DFT results

compound & space group & case & method & remark & result \\
\hline
BaNiSn$_{3}$ & I4mm & relaxed using the r2SCAN functional & PBEsol + Boltzmann transport with a constant mean free path & the same calculation in r2SCAN missed its lab check & normal Hall coefficient at 295 K (low field along a, negative for n-type conduction) 1.24 ×10⁻¹⁰ m³/C; weak-field ordinary Hall constant at 295 K for a c-axis field (positive if hole-like) 3.32 ×10⁻¹⁰ m³/C; ordinary Hall effect (OHE) coefficient averaged over orientations at 295 K (weak field, negative for electrons) 1.93 ×10⁻¹⁰ m³/C \\
sapphire (aluminium oxide) & - & nitrogen interstitial defect (N$_{\mathrm{i}}$), charge +2, spin 1/2, about C1 symmetry, nucleus: Al with 6 O at 1.81 to 2.03 Å, 2.55 Å from the atom with the most spin & r2SCAN on HSE06 geometries & a lower, rearranged state exists & aluminum-27 nuclear quadrupole coupling eQV_zz/h 3.95 MHz; atomic spin population (Voronoi partitioning) 0.007 electrons \\
Al(CH$_{3}$)$_{2}$* + CuI* → Al(CH$_{3}$)$_{2}$I* + Cu* step on the (001) surface of θ-CuAl$_{2}$ with Al termination & - & - & harmonic transition-state theory on rev-vdW-DF2 & this method missed its lab check on barriers & lg(k$_{f}$/s⁻¹) at 200 °C, site-normalised, unit coverages 5.4; lg(k$_{f}$/s⁻¹) at 300 °C, site-normalised, unit coverages 6.6; lg(k$_{f}$/s⁻¹) at 400 °C, site-normalised, unit coverages 7.4 \\
aqueous conversion of [Fe(C6H5O7)(H2O)3]⁻ (octahedral, quintet, ligand bound by 1 alcohol OH and 2 carboxyl O, protonated at coordinated alcohol O) to [Fe(C6H5O7)(H2O)2]⁻ (trigonal bipyramidal, quintet, ligand bound by 1 alcohol OH and 2 carboxyl O, protonated at coordinated alcohol O) & - & balanced by liquid water; ligand, in any protonation state: citrate & PBE0-D3(BJ)/SMD//B3LYP-D4 with no outer waters & not checked against measurements & standard ΔG at 25 °C 10.4 kJ/mol \\
second transition state in the aqueous cleavage of the Si-O bond of Si((CH2)3NH2)(OH)2-OSiH3 (a cluster model of a low-k film or a silane's monolayer) by HF & - & 3 further explicit waters, etchant at 1 mol/L, associative path; at this point: Si-O breaks & ωB97M-V/SMD//B3LYP-D4 & - & Si–O(leaving group) Wiberg bond index 0.22; central Si atomic charge (IAO) 1.83 e; IAO charge q(O) of the leaving atom -1.04 e \\
amorphous In-Ga oxide (In:Ga = 1:1) & - & O atom (neighbours In at 2.03 Å (which has 6 O), In at 2.07 Å (6 O), In at 2.14 Å (6 O)), defect-free, quenched sample 3, 1 eV broadening, energy scale calibrated to ZnO's measured peak & r2SCAN with a full core hole & not checked against measurements; a learned potential made the glass & O K-edge absorption cross section at the 1st of 2 peaks 1.06 Mb; O K-edge XANES peak height (absolute cross section, 2nd of 2 peaks) 0.78 Mb \\
OH-terminated α-cristobalite SiO$_{2}$(101) bearing 4.9 single Si–OH groups per square nanometer & - & N atom (in C6H17HfN2; bonded to 2 C and Hf; one of 2 alike) of the adsorbed product of the step O-Hf(NEtMe)3* + H2 → O-HfH(NEtMe)2* + HNEtMe (earlier: Hf(NEtMe)4 binds at O-H and loses NEtMe as HNEtMe), coverage = 0.61/nm2 & r2SCAN on r2SCAN+rVV10 geometries & the product may have lower forms & Bader effective charge of nitrogen in the ground state -1.29 e; Bader charge on core-ionised N, counting the hole's positive charge -1.19 e; Bader electron gain ΔN of the adsorbate in response to core ionization (overestimates the transferred charge) 0.12; range (max − min) of N 1s shifts over like atoms in the initial-state approximation 0.08 eV \\
gas-phase reaction GaBr3(OMe2) → GaBr3 + Me2O & - & - & PBE0-D3(BJ) & - & R(Ga-O_LG) in the reactant, LG = leaving group 2.053 angstrom; total Wiberg-Mayer bond order to the leaving ligand 0.35; relaxed force constant (1/compliance constant) of the scissile bond 90 N/m; Bader fragment charge of the leaving ligand before dissociation 0.07 e; electronic bond dissociation energy without fragment relaxation 122 kJ/mol \\
bare Mo(110) & - & reaction Mo(PhEt)2 → Mo(PhEt)* + PhEt* (Mo(PhEt)2 = bis(ethylbenzene)molybdenum) at a full inhibitor layer of butylphosphonic acid (bound by BuPO3H2 → PC4H10O3* + ½ H2; 5.9 per nm²), less one molecule per cell,, 1.54 nm² cell & r2SCAN+rVV10 & not checked against measurements; a structure isn't fully relaxed; a surface atom is drawn up, over an unknown barrier; from a constrained structure, not a true saddle; its electronic state is in doubt; the inhibitors move aside, over an unknown barrier; the reference layer relaxed to a lower form & saddle-point energy relative to the isolated reactants 8.22 eV; energy barrier with respect to the adsorbed state 8.78 eV; transition-state energy difference between the inhibited and uninhibited surfaces (inhibited − uninhibited, each at its best site) 11.48 eV \\
hexagonal La2O3 & P-3m1 & interstitial H, net spin 0 μB at charge +1 and 1 μB at charge 0 & HISS & one charge is never the lowest (negative U); this method missed its lab check & ε(+1/0) − E$_{v}$ 5.46 eV; E$_{c}$ − ε(+1/0) 0.43 eV \\
α-AlF$_{3}$(01$\bar{1}$2), five-coordinated site & - & reaction Al* + 3 F* + N2H4(g) → Al vacancy + AlF3(N2H4)(g) at a top Al atom (originally bonded to 5 F), in-plane supercell area: 1.92 nm2 & HSE06-D3(BJ)//r2SCAN+rVV10 & not checked against measurements & net reaction energy per atom removed 3.43 eV \\
amorphous Ga2O3 & - & O atom (bonded to 3 Ga; 3.20 Å from the defect) at interstitial H (charge -1; as a hydroxyl; nearest metals Ga at 2.4 Å, Ga at 2.4 Å, Ga at 2.8 Å, Ga at 3.0 Å and Ga at 3.3 Å) & r2SCAN & such values missed their lab check; a learned potential made the glass; metals trap two of the electrons, and in HSE06 such forms are almost never as stable as charge +1; includes a lasting rearrangement of the glass & ¹⁷O quadrupole coupling constant (C_Q) 5.49 MHz; EFG asymmetry parameter η 0.58 \\
the gas-phase protolysis SiH(CH3)3 + HCl → SiHCl(CH3)2 + CH4 & - & - & PBE0-D3(BJ)//ωB97X-D3(BJ) & - & enthalpy of reaction at 298 K -107.1 kJ/mol \\
gas-phase reaction Sc(MeCp)3 → Sc(cyclo[C(CH2)CHCHCHCH])(MeCp) + cyclo[C(CH3)CHCH2CHCH] & - & - & PBE0-D3(BJ) & the same calculation in ωB97M-V missed its lab check on main-group barriers; the saddle lies below the separated products; a bond opens before this saddle, over an unknown barrier & ΔH‡(298 K), single step 161.3 kJ/mol; activation entropy ΔS‡ at 298 K, 1 bar, one step -23 J/(mol K) \\
gas-phase reaction Zn(OiPr)2 → Zn(OiPr) + OiPr & - & - & r2SCAN-D4//PBE0-D3(BJ) & not checked against measurements & ΔH$_{diss}$(298 K) of the bond 338.3 kJ/mol \\
H loss from SiHN(C(CH$_{3}$)(NCH$_{3}$))(CH$_{3}$)* to give SiN(C(CH$_{3}$)(NCH$_{3}$))(CH$_{3}$)* + H* on the Cu(111) facet & - & - & harmonic transition-state theory on RPBE//rev-vdW-DF2 & - & log10 of the forward rate coefficient in s⁻¹ at 200 °C 11.4; log10 of the forward rate coefficient in s⁻¹ at 300 °C 11.7; log10 of the forward rate coefficient in s⁻¹ at 400 °C 11.9; lg(k$_{rev}$/s⁻¹) at 300 °C, site-normalised, unit coverages 9.7 \\
gas-phase reaction AlHI2 → AlI + HI & - & - & ωB97M(2)//PBE0-D3(BJ) & the same calculation in ωB97M-V missed its lab check & reaction enthalpy at 298 K 195.9 kJ/mol \\
an isolated pair of neutral Nb and La atoms & - & lowest electronic state found & scalar-relativistic r2SCAN & - & energy gap between the two lowest electronic configurations found at 1.4 Å 0.08 eV; energy gap between the two lowest electronic configurations found at 1.5 Å 0.51 eV; energy gap between the two lowest electronic configurations found at 1.6 Å 0.57 eV; energy gap between the two lowest electronic configurations found at 1.8 Å 0.53 eV; energy gap between the two lowest electronic configurations found at 2 Å 0.44 eV; energy gap between the two lowest electronic configurations found at 2.2 Å 0.03 eV \\
amorphous In-Ga-Zn oxide (In:Ga:Zn = 2:3:1) & - & O atom (bonded to 1 In, 1 Ga and 2 Zn at 1.90 to 2.22 Å), defect-free, quenched sample 2 & r2SCAN & such values missed their lab check; a learned potential made the glass & ¹⁷O quadrupole coupling constant (C_Q) 1.71 MHz; EFG asymmetry parameter η 0.65 \\
the reactant complex of the gas-phase oxidative addition CuCl + NH3 → CuH(NH2)Cl & - & singlet & PW6B95-D3(BJ)//ωB97X-D3(BJ) & not checked against measurements & ΔH(298 K) relative to separated reactants -157.6 kJ/mol \\
Al(CH$_{3}$)$_{3}$* dissociation to Al(CH$_{3}$)$_{2}$* + CH$_{3}$* on Sc-precovered Al$_{3}$Sc(111) (Al/Sc termination, 10.3 Sc adatoms nm⁻²) & - & periodic surface cell of 1.16 square nanometres & harmonic transition-state theory on RPBE//rev-vdW-DF2 & the surface itself rearranges; the program warned about an electronic state; the barrier may be too high, as the path starts above the reactants' lowest state; may be too fast, as any rise to the separated fragments isn't counted & log10 of the forward rate coefficient in s⁻¹ at 200 °C 5.2; log10 of the forward rate coefficient in s⁻¹ at 300 °C 6.7; log10 of the forward rate coefficient in s⁻¹ at 400 °C 7.7 \\
Al & Fm-3m & in biaxial tension in (100), equal strains in the plane, free along its normal & r2SCAN & - & d(Al–Al) of the most stretched bond at a biaxial strain of 9% 3.074 angstrom; d(Al–Al) of the most stretched bond at a biaxial strain of 9.5% 3.088 angstrom; d(Al–Al) of the most stretched bond at a biaxial strain of 10% 3.102 angstrom \\
single Rh atom adsorbed on TiN(111) with a complete O overlayer at the bulk-continuation N sites & - & - & transition-state theory on rev-vdW-DF2 with r2SCAN+rVV10's prefactor & the same calculation in r2SCAN+rVV10 missed its lab check on barriers; an idealized termination & hopping rate per path in the easiest direction at 25 °C 1.7e+06 s⁻¹; hopping rate per path in the easiest direction at 100 °C 3e+07 s⁻¹; hopping rate per path in the easiest direction at 250 °C 7.8e+08 s⁻¹; hopping rate per path in the easiest direction at 400 °C 4.8e+09 s⁻¹ \\
second intermediate in the aqueous cleavage of the Si-O bond of Si(OH)2F-OSi(OH)3 (a cluster model of SiO2) by HF with H3PO4 & - & 3 further explicit waters, etchant at 1 mol/L, its parts already together, associative path; at this point: adduct & B3LYP-D4/C-PCM & - & length of the Si–O bond to the leaving group 1.863 angstrom \\
5-layer stack of MoS2 in AbA BcB CaC AbA BaB stacking & - & stacking listed bottom to top, anions in uppercase & optB86b-vdW & not checked against measurements & energy of the valence band top measured from the vacuum level above -5.548 eV; CBM energy referenced to the top-surface vacuum level -4.602 eV \\
interstitial O in amorphous In-Ga oxide (In:Ga = 2:1) & - & at a site where it rests at charge 0 as a peroxide ion, with O bonded to Ga at 2.03 Å, In at 2.17 Å, In at 2.58 Å, and O bonded to Ga at 2.13 Å, In at 2.23 Å & r2SCAN & a learned potential made the glass; not checked against measurements, and a related check on crystals missed; one site in one model & ε(0/−2) − E$_{v}$ 1.07 eV \\
gaseous Pt(OH)2⁺ & - & doublet, cation of: dihydroxoplatinum & PBE0-D3(BJ)//ωB97X-D3(BJ) & a ground state's spin is unsure & electronic spin-state splitting E$_{quartet}$ − E$_{doublet}$ 0.03 eV \\
InGaZnO4 & P2/m & Si on Ga's site next to a vacancy of Zn, Ga and Zn ordered in rows, charge 0, spin 1/2, about C1 symmetry, nucleus: O with 1 Ga at 1.89 Å and 1 Zn at 1.99 Å, with the most spin & r2SCAN on HSE06 geometries & this charge is never the stable one; in a test radical the isotropic part was over 25% off the all-electron value & isotropic hyperfine parameter a for ¹⁷O -92.7 MHz; b(¹⁷O) in A∥ = a + 2b -115 MHz \\
InP (indium(III) phosphide) & F$\bar{4}$3m & intrinsic Frank partial, b = 1/3⟨111⟩, line direction ⟨110⟩, stacking fault on (111), lowest-energy core structure found, dislocation dipole array with core separation 18 Å & HSE06 on r2SCAN geometries & this method missed its lab check & E$_{HOMO}$ − E$_{VBM}$(bulk) over both dislocation cores, with bulk E$_{g}$ = 1.36 eV 0.13 eV; LUMO energy above the bulk valence-band edge, both cores considered, with a bulk bandgap of 1.36 eV 1.36 eV \\
V_O near the interface of HfO$_{2}$/SiO$_{2}$ on Si$_{0.5}$Ge$_{0.5}$(001) pseudomorphically strained to Si & - & 0.3 Å into the Si0.5Ge0.5 from interface 1, the upper (001) face of Si0.5Ge0.5 against SiO2, total charge 0, reaction: Si-Si + H2 → Si-H + H-Si & r2SCAN+rVV10 & one path at one site in one model; not checked against measurements & E$_{a}$,fwd 2.37 eV; backward barrier 1.48 eV; energy of reaction (final minus initial state) 0.89 eV \\
half-Heusler MgNiBi & F$\bar{4}$3m & relaxed using the r2SCAN functional & r2SCAN + Boltzmann transport with a constant mean free path & this method missed its lab check & apparent carrier concentration from the magnitude of the mean Hall coefficient at 295 K 2.96 ×10²² cm⁻³; Hall mobility per nm of mean free path at 295 K 1.88 cm²/(V s) \\
m-hafnium dioxide & - & carbon–nitrogen complex (CO–NO), charge 0, spin 1/2, on the O site with 4 Hf at a mean 2.20 Å and the O site with 3 Hf at a mean 2.08 Å, about C1 symmetry, nucleus: O with 3 Hf at 2.02 to 2.14 Å, 3.1 Å from the atom with the most spin & HSE06 & this charge is never the stable one & isotropic hyperfine parameter a for ¹⁷O -4.09 MHz; b(¹⁷O) in A∥ = a + 2b -1.77 MHz; eQV_zz/h at the ¹⁷O nucleus -0.85 MHz; EFG asymmetry parameter η 0.56; atomic spin population (Voronoi partitioning) 0.016 electrons; site-projected net spin of s character (PAW sphere) 0.001 electrons \\